Simulation summary

Calculations on a neutral Mg vacancy (site 5 of 7) in Mg14GaSn (#38) (32-atom cell) with r²SCAN yield an electronic DOS in a window of about ±0.4 eV centered on the Fermi energy of 0.356 states/eV per atom.
Calculations on a neutral Ca vacancy in CaYRhPd (F-43m) (32-atom cell) with r2SCAN+D3(BJ) yield an electronic DOS in a window of about ±0.4 eV centered on the Fermi energy of 0.444 states/eV per atom.
Calculations on a neutral Se vacancy (site 3 of 3) in Sc6PtSe5 (#12) (36-atom cell) with r2SCAN+SOC yield an electronic DOS in a window of about ±0.4 eV centered on the Fermi energy of 0.491 states/eV per atom.
Calculations on a Ni-on-Co substitution in Mg2FeCo3 (#166) (1 in 12) with r²SCAN yield an electronic DOS in a window of about ±0.4 eV centered on the Fermi energy of 0.666 states/eV per atom, a spin polarisation near the Fermi level of -52.09 %, a net spin magnetic moment per cell of 27.39 Bohr magnetons and a largest local spin magnetic moment μ_spin of 2.703 Bohr magnetons.
With optB86b-vdW, we obtain for a S-on-N substitution (site 2 of 6) in Hf4Ti3CN6 (#160) (5.56% S) an electronic DOS in a window of about ±0.4 eV centered on the Fermi energy of 0.358 states/eV per atom.
Calculations on YCu3P2 (#2) with r²SCAN (remark: doubtful: this method may have relaxed the cell to another structure than the given one) yield an electronic DOS in a window of about ±0.4 eV centered on the Fermi energy of 0.155 states/eV per atom.
With r²SCAN, we obtain for a Pd-on-Rh substitution (next to 4 Mg and 4 Y) in MgY2Rh3 (#164) (1 in 18) an electronic DOS in a window of about ±0.4 eV centered on the Fermi energy of 0.331 states/eV per atom.
Calculations on Hf2Zr5C7 (#166) with rev-vdW-DF2 yield an electronic DOS in a window of about ±0.4 eV centered on the Fermi energy of 0.157 states/eV per atom.
Calculations on CaLa9Y2 (#123) with WC yield an electronic DOS in a window of about ±0.4 eV centered on the Fermi energy of 1.552 states/eV per atom.
Calculations on La6NO5 (#12) with HSE06 yield an electronic DOS in a window of about ±0.4 eV centered on the Fermi energy of 0.332 states/eV per atom.
Calculations on a Cd-on-In substitution (6-fold site) in indium monoselenide (#59) (1 in 12) with LDA yield an electronic DOS in a window of about ±0.4 eV centered on the Fermi energy of 0.152 states/eV per atom.
With PBEsol, we obtain for a Cd-on-Cu substitution (site 1 of 3) in Ag5Cu3 (#99) (1 in 12) an electronic DOS in a window of about ±0.4 eV centered on the Fermi energy of 0.282 states/eV per atom.